Simulation summary

Formula; Case; Theory; Nearest surface Ir distance from adsorbate O [Å]; r_max(O–H), adsorbate-internal bonds [Å]
H2O on EtCp-precovered Ir(211) (1.6 EtCp/nm²); surface cell area 1.82 nm²; rev-vdW-DF2; 2.31; 0.99